Simulation summary

B2GP-PLYP-D3(BJ)//ωB97X-D3(BJ) run on F-loss channel forming PCl⁻ in DEA to gaseous PFCl (remark: not checked against measurements) finished: minimum energy thermochemically required for the reaction at 0 K = 3.70 eV
DFT-r2SCAN run on 4H-SiC [P63mc], Cl on C's site, on the hexagonal site of C, net spin 1 μB at charge 0 and 0 μB at charge -1 (remark: such values missed their lab check) finished: Franck–Condon shift dFC in charge state 0, from the geometry of charge state -1 = 0.51 eV, Huang–Rhys factor on the q = 0 potential energy surface, starting from the q = -1 structure = 8.0, effective phonon energy ħΩ in charge state 0, along the 0/-1 configuration coordinate = 58 meV, Franck–Condon shift dFC in charge state -1, from the geometry of charge state 0 = 0.42 eV, Huang–Rhys factor on the q = -1 potential energy surface, starting from the q = 0 structure = 6.3, effective phonon energy ħΩ in charge state -1, along the 0/-1 configuration coordinate = 58 meV
r2SCAN+rVV10 run on Ru (0001), bare, reaction HfCl4 → HfCl3* + Cl* at a full inhibitor layer of CF3COOH (bound by CF3COOH → C2O2F3* + ½ H2; 6.3 per nm²), 1.57 nm² supercell (remark: not checked against measurements; the inhibitors move aside, over an unknown barrier) finished: TS energy relative to separated reactants = 1.79 eV, barrier height measured from the adsorbed state = 2.15 eV, inhibitor-induced shift in transition-state energy (inhibited minus uninhibited surface, each at its best site) = 4.61 eV, E(adsorbed products) − E(separated reactants) = -0.63 eV
DFT-PBEsol run on polar orthorhombic (Pca21) HfO2 with La on 6.25% of the cation sites and compensating vacancies on 1.56% of the O sites, (111) film at -2% biaxial strain, one quasi-random Hf30La2O63 cell, single domain, axis 1 the long one and 3 along the polarization as counted from fluorite (remark: not checked against measurements) finished: elastic stiffness coefficient c44 (Voigt notation) = 88 GPa, elastic stiffness coefficient c55 (Voigt notation) = 79 GPa, elastic stiffness coefficient c66 (Voigt notation) = 115 GPa
LDA on r2SCAN+rVV10 geometries run on freestanding (110)-oriented monoclinic HfO₂ (P21/c) thin film with a thickness of 4 cation layers, bare surfaces (remark: not checked against measurements) finished: γ_surf (mean of both faces) = 1.65 J m⁻², ΔE vs. bulk monoclinic (P21/c) = 977.5 meV per cation, magnitude of the vacuum-level step across the film = 0.00 eV
r2SCAN+rVV10 run on pseudomorphic Mg film on the bare TiN(100) surface, 2 monolayers finished: E_vac − EF = 3.48 eV, shortest interfacial bond length to substrate N = 2.16 Å, magnitude of the Hirshfeld spin moment per top-layer atom = 0.00 Bohr magnetons
DFT-HSE06 run on α-quartz SiO₂ [P3₂21, no. 154], (C_O–N_O) defect complex, charge 0, spin 1/2, about C1 symmetry, nucleus: Si with 3 O at 1.61 to 1.63 Å and 1 N at 1.76 Å, 2.94 Å from the atom with the most spin (remark: the isotropic part lacks core polarization) finished: isotropic hyperfine interaction with the ²⁹Si nucleus = -8.26 MHz, axial spin-dipolar term b of the ²⁹Si A-tensor (A∥ = a_iso + 2b) = -2.32 MHz
DFT-r2SCAN run on a-InGaZnO₄ at a low density of 5.24 g/cm³, O atom (neighbours Zn at 1.93 Å (which has 4 O), In at 2.01 Å (3 O), In at 2.12 Å (5 O); 2.68 Å from the defect) at an O vacancy (charge +1; the missing O was bonded to 3 In and 1 Zn; nearest metals In at 1.6 Å, In at 2.0 Å, In at 2.8 Å, Zn at 2.8 Å and Zn at 3.3 Å) (remark: not checked against measurements; a learned potential made the glass; this form is never the stable one in HSE06) finished: A_iso(¹⁷O) = -41.3 MHz, smallest-magnitude principal value of the ¹⁷O hyperfine tensor = -23.5 MHz, intermediate-magnitude principal value of the ¹⁷O hyperfine tensor = -24.1 MHz, ¹⁷O hyperfine tensor eigenvalue of greatest magnitude = -76.5 MHz
PBEsol (partly with r2SCAN force constants) + T-matrix and Boltzmann transport run on C [Fd-3m], O on C's site, charge +2, no free-carrier scattering, 1e20 defects/cm³ (remark: the same calculation in r2SCAN missed its lab check on dopants that give free carriers; from a small supercell, whose images affect the defect strongly) finished: reduction in lattice thermal conductivity at 300 K = 66 %, thermal resistivity increment ΔW (300 K) = 0.84 m K/kW
transition-state theory on optB88-vdW//r2SCAN+rVV10 (no better than guessing on published processes) run on bare Ru(0001) compared with AlN(0001) (0.75 ML NH₂ and 0.25 ML NH₃ on the top-layer Al sites), initial uptake of tricarbonyl(trimethylenemethane)ruthenium after the inhibitor acetylacetone (enol) (100 Pa; a layer with a one-molecule gap in each cell wherever it stays), precursor pressure at the surface 10 Pa (remark: r2SCAN+rVV10 missed its lab check on sticking probabilities; first steps on ideal surfaces, not a film's selectivity; this approach missed its lab check on selectivity; uptake on AlN may be too low; uptake on Ru(0001) is rough) finished: log10 of the Ru(0001)/AlN uptake rate ratio at 150 °C = 16.8, log10 of the Ru(0001)/AlN uptake rate ratio at 250 °C = 13.9, log10 of the Ru(0001)/AlN uptake rate ratio at 350 °C = 11.6
PBEsol + Boltzmann transport run on O/Rh(100) (fcc Rh) at 7.8 O atoms/nm² after random deposition and annealing, arithmetic mean, n = 2 samples, simulation cell 116 Å² in area (remark: the same calculation in r2SCAN missed its lab check) finished: diffuse scattering fraction 1 - p (0 for specular scattering) = 0.941, surface-scattering contribution to the resistivity–thickness product per surface, thick-film limit = 6.31 μΩ cm nm
harmonic transition-state theory on optB88-vdW//rev-vdW-DF2 run on reaction Si₂H₆* + Cl* → SiH₃SiH₂* + HCl* on Mo(110) precovered with 8.9 Cl per nm², surface cell area 1.12 nm² (remark: the same calculation in rev-vdW-DF2 missed its lab check on clean surfaces' barriers; an adsorbed state may be short-lived; the layer rearranges into a higher form than its reference, and a lower one may exist; only an estimate, as no saddle converged) finished: base-10 logarithm of the per-site forward rate constant in s⁻¹ at 200 °C and unit coverages = -7.0, base-10 logarithm of the per-site forward rate constant in s⁻¹ at 300 °C and unit coverages = -3.8, base-10 logarithm of the per-site forward rate constant in s⁻¹ at 400 °C and unit coverages = -1.5, log10 of the reverse rate constant in s⁻¹ at 300 °C, per site at unit coverages = 2.4
HISS run on substitutional F at the O site in a-InGaZnO with In:Ga:Zn = 1:1:2, on a threefold-coordinated O site with Zn (1.92, 1.95 Å) and In (2.11 Å) neighbors in the pristine host (remark: a learned potential made the glass; not checked against measurements; one site in one model) finished: reaction energy for filling the oxygen vacancy with ½F₂ (charge state 0 → +1, Fermi level at the CBM, negative if favorable) = -4.22 eV, reaction energy for filling the oxygen vacancy with ½F₂ (charge state +2 → +1, Fermi level at the CBM, negative if favorable) = -4.90 eV
CCSD(T)//ωB97X-D3(BJ) run on gaseous Al2Cl6, name: aluminium trichloride dimer finished: first vertical ionization energy = 12.01 eV, adiabatic ionization potential = 11.08 eV
DFT-HSE06 run on Si dangling bond (backed by two Si and one O) near the interface of SiO2 on Si(001) under 1.5% biaxial compression, Si side of interface 2, d = 0.8 Å (remark: one site in one model; one charge is only metastable; this method failed its lab check) finished: (0/-1) charge transition level above the Si VBM = 1.16 eV, trap level depth Ec − Et for the 0/-1 transition, relative to Ec of silicon = -0.21 eV, defect level (0/-1) above EV of a-SiO₂ = 5.33 eV, thermodynamic transition level (0/-1), energy below the conduction band minimum of amorphous SiO₂ = 2.14 eV
RPBE ΔSCF on r2SCAN+rVV10 geometries run on bare C54-TiSi2(001), F atom (bonded to C, and to Ti of the surface; F-C 1.33 Å, F-surface Ti 2.41 Å) of intact adsorbed hexafluorobutadiene, coverage 0.64 per nm² (remark: not checked against measurements; the thin slab distorts; the surface is metastable, as it has a lower form; at best metastable, as a reacted form is lower) finished: F 1s CLS w.r.t. C-bound F in C₄F₆(g) (heavy-neighbour distance 1.31 Å, adsorbate-free surface WF added) = -1.98 eV
RPBE on rescaled r2SCAN geometries run on cubic Ag [Fm-3m, no. 225], freestanding 3.05-nm-thick (110)-oriented thin film, thickness 21 ML, temperature 300 K, current direction [1-10] (remark: not checked against measurements) finished: conductance per unit width in the ballistic limit (Fermi energy shifted by -0.2 eV) = 33.5 G₀/nm, conductance per unit width in the ballistic limit (Fermi energy shifted by -0.1 eV) = 34.3 G₀/nm, conductance per unit width in the ballistic limit (Fermi energy shifted by +0.1 eV) = 34.4 G₀/nm, conductance per unit width in the ballistic limit (Fermi energy shifted by +0.2 eV) = 34.8 G₀/nm
HSE06-D3(BJ)//r2SCAN+rVV10 run on AlOF in the amorphous phase, reaction Al* + F* + SiH4(g) → AlH* + SiH3F(g) at a top Al atom (originally bonded to 4 F and 2 O), on a reconstructed surface, cell area 1.39 nm² (remark: not checked against measurements; one site of one small amorphous model) finished: reaction energy of ligand uptake = 0.79 eV
B2GP-PLYP-D3(BJ)//ωB97X-D3(BJ) run on gaseous Sn(SiH3)4, name: tetrakis(silyl)tin (remark: not checked against measurements) finished: first vertical ionization energy = 9.18 eV, adiabatic ionization potential = 8.35 eV, adiabatic electron affinity = 0.44 eV, anion VDE = 1.68 eV
DFT-PBEsol run on Al₃Sc, densely packed step exposing a triangular microfacet (step B) on the (111) facet, L12 structure, unreconstructed, one layer high, from the vicinal (221) surface with terraces 8.3 Å wide, second lowest-energy edge termination in PBEsol at midway chemical potentials, whose least coordinated atom is Al with 7 neighbours, with 0.33 fewer Sc atoms per period than the crystal and its terraces would have (remark: the same calculation in r2SCAN+rVV10 missed its lab check) finished: step formation energy per period at chemical potentials midway between the elemental limits = 629 meV, ledge energy per unit length at the centre of the chemical potential window set by the pure elements = 109.2 meV/Å, step formation energy per period in the Al-rich limit (μ_Al of pure Al) = 315 meV, step formation energy per period in the Sc-rich limit (μ_Sc of pure Sc) = 943 meV
DFT-r2SCAN run on cubic Al [Fm-3m, no. 225], intrinsic-type stacking fault on the (111) plane (remark: rough) finished: expansion normal to the fault plane = 0.05 Å
DFT-r2SCAN run on In-Ga-Zn oxide (amorphous, 1:3:6 metal atomic ratio), Zn atom (bonded to 3 O; to 4 O without the defect; 2.92 Å from the defect) at an O vacancy (charge +2; the missing O was bonded to 1 Ga and 3 Zn; nearest metals Ga at 2.1 Å, Zn at 2.4 Å, Zn at 2.4 Å, Zn at 2.6 Å and Zn at 2.9 Å) (remark: such values missed their lab check; a learned potential made the glass; includes a lasting rearrangement of the glass) finished: ⁶⁷Zn C_Q = 41.0 MHz, EFG asymmetry parameter η = 0.28
DFT-r2SCAN run on SnO₂ (P42/mnm) doped on the O site at an atomic ratio S/(S+O) of 3.12% (1.7×10²¹ cm⁻³), periodic array of neutral dopants, at the undoped r2SCAN lattice, site symmetry m (remark: not checked against measurements; another form is close in energy, and other methods may prefer it) finished: Δc/c upon cell relaxation = 0.493 %, relative linear expansion perpendicular to c expected on cell optimization = 0.856 %, dopant lattice expansion coefficient β = (Δa/a)/N = 4.26 Å³, calculated strain-only band gap change ΔEg on doping = -0.246 eV
RPBE//rev-vdW-DF2 run on the reaction NH* + O* → OH* + N* on Mo/Si-terminated tetragonal MoSi2(110) finished: ΔE‡ from the separately adsorbed reactants = 1.27 eV
r2SCAN+rVV10 run on atomic Cl adsorbed on fluorinated bixbyite In2O3(111), with 3.4 bridging F per nm², 0.56/nm² coverage (remark: not checked against measurements; the gap nearly closes, so it's sensitive to the cell and method) finished: Ead (negative values indicate attraction to the surface) = -1.43 eV, adsorption energy relative to ½ Cl₂ = -0.12 eV
PBE0-D3(BJ)//ωB97X-D3(BJ) run on loss of H⁻ from RuO₂H₂ on gas-phase electron attachment to leave neutral RuO₂H (remark: not checked against measurements) finished: minimum energy thermochemically required for the reaction at 0 K = 2.31 eV
RPBE ΔSCF on r2SCAN+rVV10 geometries run on (111) surface of TiN with a full oxygen overlayer where the next nitrogen layer would lie and hydrogen on every third oxygen atom, N atom (in F2N; bonded to 2 F, and to Ti of the surface) of reacted NF3 (split into F2N (on Ti) and F (on Ti)), adsorption density 1.08 nm⁻² (remark: its lab check passed, but had no case like this; an idealized termination; other products may be lower) finished: N 1s binding energy (referenced to the Fermi level, calibrated to one measured line) = 400.56 eV, XPS chemical shift of N 1s from the substrate component = 3.34 eV
PBE0-D3(BJ)//ωB97X-D3(BJ) run on gas-phase dissociative ionization e⁻ + WOCl4(NCMe) → WOCl4 + MeCN⁺ + 2 e⁻, NCMe: acetonitrile (remark: not checked against measurements) finished: minimum energy thermochemically required for the reaction at 0 K = 12.47 eV
rev-vdW-DF2 run on CHOH adsorbate on IrSi(011) with Si termination, indexed with axes b < a < c finished: d_min(C–Ir), adsorbate C to surface Ir = 2.07 Å, intra-adsorbate C–H bond length = 1.10 Å, intra-adsorbate C–O bond length = 1.36 Å, intra-adsorbate O–H bond length = 0.98 Å
DD-RSH-CAM run on c-BN, point defect Tiᵢ (remark: a lower state may be missing; a charge may not be stable; this method missed its lab check) finished: lowest stable charge state = -2 e
DFT-PBEsol run on polar orthorhombic (Pca21) ZrO₂ with Ta on 12.5% of the cation sites and N on 6.25% of the anion sites, zero pressure, one Zr₂₈Ta₄O₆₀N₄ SQS (remark: not checked against measurements) finished: ε∞ (mean) = 5.89
DFT-r2SCAN run on In-Ga-Zn oxide (amorphous, 2:1:1 metal atomic ratio), In atom (neighbours O at 2.08, 2.12, 2.14, 2.18, 2.38 and 2.49 Å; nearest metal Ga at 3.06 Å; 2.59 Å from the defect) at interstitial H (charge +1; as a hydroxyl; nearest metals Zn at 2.6 Å, In at 2.6 Å, In at 2.6 Å, Zn at 3.0 Å and Ga at 3.0 Å) (remark: not checked against measurements; a learned potential made the glass; without the cell's charged background, about 0.2 eV higher per unit of positive charge; with the core hole its sign may differ) finished: initial-state indium 1s core-electron binding energy minus its mean value in the film without defects = -0.02 eV, In 1s binding energy shift in the initial-state approximation, relative to the same atom without the defect = 0.40 eV